Q: What does PBEsol on HSE06 geometries give for a vacancy of Si in ZrSiO4 (I41/amd) (charge -3, spin 1/2, about Cs symmetry, nucleus: Zr with 8 O at 1.91 to 2.37 Å, 4.52 Å from the atom with the most spin) (remark: this charge is never the stable one; the isotropic part lacks core polarization)?
A: The Zr-91 spin-dipolar hyperfine constant A_dip (A∥ = A_iso + 2A_dip) is -1.23 MHz.

Task: estimate the LAK on r2SCAN geometries result for an O atom (bonded to 1 In, 1 Ga and 2 Zn; to 1 In, 1 Ga and 1 Zn without the defect; 2.09 Å from the defect) at an O vacancy (charge +2; the missing O was bonded to 2 Ga and 1 Zn; nearest metals Ga at 1.7 Å, Zn at 1.9 Å, Ga at 1.9 Å, Zn at 3.3 Å and In at 3.3 Å) in non-crystalline In–Ga–Zn oxide with [In]:[Ga]:[Zn] = 1:1:2 (remark: such values missed their lab check; a learned potential made the glass; the structure isn't a minimum in HSE06; includes a lasting rearrangement of the glass).
Answer: nuclear quadrupole coupling constant C_Q of ¹⁷O 3.11 MHz

Task: estimate the r2SCAN with HSE06 band edges result for Cr replacing Al in monoclinic gallium aluminum nitride (GaAl7N8) (Cm) (ordered alloy, 4-fold N-coordinated 4b site, mean host bond length 1.89 Å, optimal growth conditions for incorporation on this site, μ(Cr) = -0.46 eV and μ(Al) = -1.97 eV with respect to the elements) (remark: not checked against measurements).
Answer: formation energy (charge +2, Fermi level at VBM) -1.66 eV, formation energy (charge +1, Fermi level at VBM) -1.06 eV, formation energy (charge 0, Fermi level at VBM) 1.74 eV, formation energy (charge -1, Fermi level at VBM) 5.71 eV, formation energy (charge -2, Fermi level at VBM) 10.79 eV and formation energy for EF in the middle of the band gap 1.56 eV

Q: What does r2SCAN+rVV10 give for a (001)-oriented SrMoO3/P4mm-KNbO3/SrMoO3 heterostructure with MoO2-terminated electrodes under short-circuit boundary conditions (17 cation planes thick, ending in KO, cubic perovskite SrMoO3 strained to fit the film, abrupt single-domain model, at the interface that the polarization points away from) (remark: not checked against measurements)?
A: The area-normalised count of contacts from film oxygen to electrode molybdenum is 6.3 per nm², the min. contact length (film O to electrode Mo) is 1.88 Å, the average O(film)–Mo(electrode) contact distance is 1.88 Å, the area-normalised count of contacts from film potassium to electrode oxygen is 25.4 per nm², the min. contact length (film K to electrode O) is 2.89 Å and the average K(film)–O(electrode) contact distance is 2.89 Å.

Q: What does r²SCAN give for a Zn atom (neighbours O at 1.99, 1.99 and 1.99 Å; H at 1.62 Å; nearest metal Zn at 2.91 Å; 1.62 Å from the defect) at interstitial H (charge -1; as H on metal; nearest metals Zn at 1.6 Å, Zn at 1.8 Å, In at 2.2 Å, Zn at 2.6 Å and Zn at 3.4 Å) in amorphous oxide of In and Zn in the atomic ratio 1:3 (remark: such values missed their lab check; a learned potential made the glass; usually not the lowest form at this charge; includes a lasting rearrangement of the glass)?
A: The C_Q(⁶⁷Zn) is 10.3 MHz and the asymmetry ηQ of the quadrupole coupling tensor is 0.63.

Task: estimate the r2SCAN ΔSCF on r2SCAN+rVV10 geometries result for an O atom (in C2H3O2; bonded to C, and to 2 Y of the surface) of reacted acetic acid (split into C2H3O2 (on Y) and H (on O)) on adsorbate-free Y2O3(111) in the bixbyite structure (coverage 0.52 × 10¹⁴ cm⁻²) (remark: its lab check passed, but had no case like this; other products may be lower).
Answer: O 1s XPS binding energy referred to the vacuum level of the surface before adsorption and calibrated to a single measured peak 536.79 eV, O 1s CLS relative to the substrate component 2.98 eV, initial-state term of ΔEB(O 1s) relative to the substrate line 1.76 eV and screening component of the substrate-referenced oxygen 1s binding-energy shift 1.22 eV

Task: estimate the LC-ωPBE-D3(BJ)/SMD//B3LYP-D4 with no outer waters result for the aqueous conversion of [CoF2(H2O)4] (octahedral, quartet) to [CoF2(H2O)3] (trigonal bipyramidal, quartet) (liquid water as the balancing species) (remark: not checked against measurements).
Answer: standard Gibbs free energy change at 25 °C -3.8 kJ mol⁻¹

Q: What does r2SCAN+rVV10 give for a polar Pca2_1 Hf0.5Zr0.5O2(001) slab between the Ta faces of two TaN(111) electrodes shorted together (8 cation planes thick, ordered alloy, rock-salt TaN strained to fit the film, abrupt single-domain model, polarization counted from cubic fluorite, polarized from bottom to top, with one O moved from the film's outermost layer into the electrode at the bottom interface, one per 79 Å², neutral cell, planes counted from the interface that the polarization points away from) (remark: not checked against measurements; an electrode reconstructed; the defect is spread over several sites)?
A: The layer-resolved density of states at EF for cation layer 7 is 0.0084 per eV per cation and the layer-resolved density of states at EF for cation layer 8 is 0.19 per eV per cation.

Task: estimate the PBE0-D3(BJ) result for the gas-phase reaction Pt(acnac)2 → Pt(acnac) + acnac (acnac: 4-methylamino-3-penten-2-onato) (remark: not checked against measurements).
Answer: bond dissociation enthalpy (BDE) at 298 K 465.0 kJ mol⁻¹ and ΔS(298 K, 1 bar) for the reaction 245 J/(mol K)

Task: estimate the ωB97M-V//ωB97X-D3(BJ) result for the gas-phase dissociative electron attachment e⁻ + Ni(O)H → NiH⁻ + O (remark: not checked against measurements; a ground state's spin is unsure).
Answer: reaction threshold energy from thermochemistry at 0 K 2.51 eV

Task: estimate the r2SCAN+rVV10 result for MgO(100) (initially clean) + 11.4 HF(ads) per nm² (cell area 1.41 nm²) (remark: a rebuilt layer, which a real surface needn't reach).
Answer: mean net Bader charge before modification, lifted surface Mg atoms bonded to 2 added F atoms 1.74 e, mean net Bader charge after modification, lifted surface Mg atoms bonded to 2 added F atoms 1.77 e, mean intact Mg–O back-bond length prior to modification for a raised surface Mg atom that binds 2 added F 2.098 Å and average length of the remaining back bonds to O on the modified surface, for lifted surface Mg binding 2 added F 2.042 Å

Task: estimate the transition-state theory on HSE06-D3(BJ)//r2SCAN+rVV10 result for the reaction PH2* → PH* + H* (decomposition of an adsorbed fragment; the group's H moves to a surface Ge atom that is two bonds from its site, and its P atom bonds to a surface Ge atom that is two bonds from its site) at the two atoms of one dimer (Ge-PH2 and Ge-H) on otherwise clean Si(001)-2×1, with its top layer of Ge (2.36 nm² cell) (remark: r2SCAN+rVV10 missed its lab check on barriers; a spin crossing wasn't calculated; a state with two lone dangling bonds may have a lower, spin-polarized form).
Answer: log10 of the rate coefficient for crossing the barrier, in s⁻¹, at 400 °C 3.4, log10 of the rate coefficient for crossing the barrier, in s⁻¹, at 600 °C 5.5, log10 of the rate coefficient for crossing the barrier, in s⁻¹, at 800 °C 6.9 and log10 of the rate coefficient for crossing the barrier, in s⁻¹, at 1000 °C 7.8

Task: estimate the r²SCAN result for a perfect crystal of fcc Cu (smallest cell, too small to slip, elongated along the normal to (310) at 0 K without lateral cell relaxation or shear, tensile stress counted positive).
Answer: normal stress at 0% elongation -0.2 GPa, normal stress at 3% elongation 5.9 GPa, normal stress at 6% elongation 10.7 GPa, normal stress at 9% elongation 14.4 GPa, normal stress at 12% elongation 17.2 GPa and normal stress at 15% elongation 19.3 GPa

Task: estimate the HSE06 (partly with r2SCAN force constants) + T-matrix and Boltzmann transport result for a vacancy on the Al sublattice of alpha-Al2O3 (defects of charge -3 at 1×10²⁰ cm⁻³, no scattering by free electrons or holes, mean over crystal directions) (remark: the same calculation in r2SCAN missed its lab check on dopants that give free carriers; the defect's scattering is probably a little low; the change in the bonds probably reaches beyond the atoms calculated; a lower structure may have been missed; this charge state may not be the stable one).
Answer: phonon thermal conductivity kph at 300 K for a Casimir length of 20 nm 10.1 W m⁻¹ K⁻¹, phonon thermal conductivity kph at 300 K for a Casimir length of 100 nm 15.8 W m⁻¹ K⁻¹ and phonon thermal conductivity kph at 300 K for a Casimir length of 1000 nm 23.4 W m⁻¹ K⁻¹

Q: What does r2SCAN + Kubo-Greenwood on PBEsol geometries give for amorphous Cu65C35 (melt-quenched, atoms at rest) (remark: this method missed its lab check on glasses; the cells have too few levels near the Fermi level for a sure extrapolation; the true value may be far higher, owing to localization; some light atoms bonded to each other; not fully relaxed; a learned potential made the glass)?
A: The resistivity at 0 K is 341 μΩ·cm.

Task: estimate the LAK on r2SCAN geometries result for an In atom (bonded to 6 O at 2.13 to 2.38 Å) in amorphous InGaZnO4 with a low mass density of 5.53 g cm⁻³ (defect-free quenched configuration #7) (remark: such values missed their lab check, which had only other elements; a learned potential made the glass).
Answer: ¹¹⁵In quadrupolar coupling constant C_Q 150 MHz

Task: estimate the HSE06-D3(BJ)//r2SCAN+rVV10 result for an inhibitor layer of benzenethiol (bound by PhSH + OH* → C6H5S* + H2O) on a-HfO2 (6.7 OH/nm²) (supercell area of 1.19 nm²) (remark: r2SCAN+rVV10 missed its lab check on layers' densities and losses; one patch of a glass that a learned potential made; the full layer is unfavourable at 200 °C and 100 Pa).
Answer: ΔE per molecule added, θ = 3.3 → 4.2 nm⁻² 0.10 eV and ΔE per molecule added, θ = 4.2 → 5 nm⁻² 1.16 eV

Q: What does harmonic transition-state theory on RPBE//rev-vdW-DF2 give for the reaction dmbd* → CH3C(CH)C(CH2)CH3* + H* on Ru(10-11) (dmbd: 2,3-dimethylbutadiene)?
A: The log10(k1/s⁻¹), forward step, T = 200 °C is 9.4, the log10(k1/s⁻¹), forward step, T = 300 °C is 10.1, the log10(k1/s⁻¹), forward step, T = 400 °C is 10.6, the log10 of the reverse rate constant in s⁻¹ at 300 °C, per site at unit coverages is 6.4 and the base-10 logarithm of the reactive sticking coefficient at 300 °C is -0.1.

Task: estimate the HSE06 on r2SCAN+rVV10 geometries result for Y-for-Zr substitution at the (100)-plane 180° ferroelectric domain wall in o-phase (Pca2_1) ZrO2 (no sign change of the tetragonal X2⁻ mode, polar layers in register, net charge -1, defect at fractional position (0, 0, 0) of the nonpolar parent, wall area 51 Å² per defect) (remark: not checked against measurements; the fixed cell favours places midway through a step; uncorrected for its images' field, which can attract the wall).
Answer: Eb to the domain wall (positive if attractive) 0.063 eV

Q: What does r²SCAN give for Cu substituting for Al at the Σ5 (310)[001] symmetric tilt grain boundary in L1_2-Al3Sc (solute replacing Al at 0.4 Å from the GB plane, coverage of 1 atom per 1.06 nm²) (remark: not checked against measurements)?
A: The energy of the segregated solute minus that of the solute on a substitutional site in bulk Al3Sc is -0.47 eV.

Q: What does PBEsol give for the A-type step on the (111) surface of cubic Al (Fm-3m) (unreconstructed monatomic step, vicinal (223) surface, terrace width 11.5 Å, Al atom with coordination number 10 (cutoff 3.41 Å))?
A: The displacement u⊥ from the bulk lattice site (normal to the vicinal plane, positive outwards) is 0.16 Å and the mean bond strain with respect to the bulk crystal is 0.9 %.

Q: What does PBEsol on r2SCAN+rVV10 geometries give for a freestanding (111)-oriented nonpolar Pbcn Hf0.5Zr0.5O2 thin film with a thickness of 5 cation layers (indexed with a = 4.9 Å, b = 5.7 Å, c = 5.2 Å, alternating Hf/Zr layers, no adsorbates) (remark: not checked against measurements)?
A: The bulk energy difference ΔE, parent phase minus monoclinic (P21/c) phase is 146.2 meV per cation.

Q: What does r²SCAN give for Si replacing Zr complexed with the H interstitial in monoclinic ZrO2 (P21/c) (charge +1, C1 symmetry, atom: the defect's H, with 1 O as neighbours)?
A: The d(H···O) to the closest acceptor that O–H points towards is 1.72 Å, the donor–acceptor distance d(O···O) for the closest acceptor faced by O–H is 2.7 Å and the θ(O-H...O) to the closest acceptor in front of the O-H bond is 176 degrees.

Q: What does PBEsol on HSE06 geometries give for B replacing Si complexed with the F interstitial in α-quartz SiO2 (P3221) (charge -1, spin 1/2, about C1 symmetry, nucleus: F with 1 Si at 1.64 Å, part of the defect, 2.36 Å from the atom with the most spin)?
A: The spin density integrated over the atom's Voronoi cell is 0.006 electrons.

Task: estimate the RPBE ΔSCF on r2SCAN+rVV10 geometries result for an N atom (bonded to N, and to Si and Ni of the surface) of intact adsorbed N2O on bare NiSi(010), in the setting Pnma, whose b is the shortest axis (coverage 0.89 per nm²) (remark: its lab check passed, but had no case like this; the thin slab distorts; the surface is metastable, as it has a lower form; at best metastable, as a reacted form is lower; a bond of the surface opens).
Answer: Fermi-referenced N 1s XPS binding energy calibrated to a single measured peak 397.76 eV

Task: estimate the transition-state theory on rev-vdW-DF2//r2SCAN+rVV10 result for the reaction TiCl4 → TiCl3* + Cl* on TiN(100) (clean surface) (1.16 nm² supercell, gas pressure 10 Pa) (remark: this method missed its lab check on sticking probabilities; a structure isn't fully relaxed; the path was followed in a higher electronic state).
Answer: Arrhenius activation energy Ea with the adsorbed state as initial state, T = 250 °C 1.22 eV, common logarithm of the forward reaction rate coefficient (per second, from the adsorbed state) at 250 °C 1.6, log10 of the reverse rate constant in s⁻¹ at 250 °C 10.8 and log10 of the forward turnover frequency in s⁻¹ at 250 °C, neglecting the reverse reaction 1.6

Task: estimate the optB88-vdW//rev-vdW-DF2 result for the reaction NH3* + Br* → NH2* + HBr* on Si-terminated TaSi2(10-12) (remark: not checked against measurements).
Answer: reaction energy with each species adsorbed separately 0.81 eV

Q: What does PBEsol give for a rock-salt MgO supercell with 3 of its 16 Mg atoms replaced by Be (SQS, no configurational averaging, zero stress, space group: P1) (remark: not checked against measurements)?
A: The lowest Γ-point optical phonon frequency (32-atom cell, no LO-TO splitting) is 175 cm⁻¹ and the highest zone-centre optical phonon frequency in the 32-atom cell without LO-TO splitting is 888 cm⁻¹.

Task: estimate the LAK on r2SCAN geometries result for an O atom (neighbours Ga at 1.91 Å (which has 3 O), Zn at 2.00 Å (5 O), In at 2.17 Å (5 O), In at 2.33 Å (5 O); 3.26 Å from the defect) at an O vacancy (charge +1; the missing O was bonded to 2 In and 1 Ga; nearest metals Ga at 2.0 Å, In at 2.3 Å, In at 2.7 Å, Zn at 3.6 Å and Ga at 3.8 Å) in amorphous In-Ga-Zn oxide (In:Ga:Zn = 10:1:1) (remark: not checked against measurements; a learned potential made the glass; this form is never the stable one in HSE06).
Answer: ¹⁷O isotropic hfcc -46.9 MHz, smallest-magnitude principal value of the ¹⁷O hyperfine tensor -40.8 MHz, principal value of A(¹⁷O) with the second-largest magnitude -41.1 MHz and largest-magnitude ¹⁷O A-tensor principal component -58.7 MHz

Task: estimate the scalar-relativistic MP2 result for a neutral Ca atom interacting with a neutral Nb atom in vacuum (b = 0 trajectory on the lowest electronic state found, as a function of relative translational energy) (remark: not checked against measurements; less sure, as one determinant describes the pair poorly).
Answer: distance of closest approach at 1 eV 2.148 Å and distance of closest approach at 3 eV 1.863 Å

Task: estimate the optB88-vdW//rev-vdW-DF2 result for the reaction H2O2* → 2 OH* on Rh(111) precovered with 6.0 CH3C per nm² (1.01 nm² cell) (remark: not checked against measurements).
Answer: reaction energy with each species adsorbed separately -2.42 eV

Task: estimate the r²SCAN result for interfacial Si at coincident Cu(111)/3C-SiC(-1-1-1) (C-terminated) (ground-state solute site, one solute per 0.72 nm² of interface, lattice-matched at 13:9 surface cells with a 13.9° twist, SiC strained by -1.4% and -1.4%) (remark: an idealized interface, with no sites tried inside the SiC).
Answer: solute-to-nearest-C distance for the Si solute 1.91 Å, solute-to-nearest-Cu distance for the Si solute 2.51 Å, Bader charge of the Si solute 0.75 e, magnetic moment of the Si solute (Hirshfeld) 0.00 Bohr magnetons and Voronoi volume VV of solute Si 11.1 Å³